First-principles data

In-Ga-Zn oxide (amorphous, 2:1:1 metal atomic ratio), O atom (bonded to 4 In at 2.07 to 2.29 Å), quenched structure 5, no defects / HSE06 on r2SCAN geometries (remark: such values missed their lab check; a learned potential made the glass; the sign means little, as η is near 1) / quadrupole coupling C_Q of ¹⁷O -1.77 MHz
gas-phase reaction Y(iPr-amd)3 → Y(iPr-amd)2 + iPr-amd, iPr-amd: N,N'-diisopropylacetamidinato / a collision-limit estimate on r2SCAN-D4//PBE0-D3(BJ) (remark: not checked against measurements; the functionals disagree widely) / log10 of an upper bound on the high-pressure rate constant in s⁻¹ (200 °C) -29.8 / log10 of an upper bound on the high-pressure rate constant in s⁻¹ (300 °C) -20.7 / log10 of an upper bound on the high-pressure rate constant in s⁻¹ (400 °C) -14.4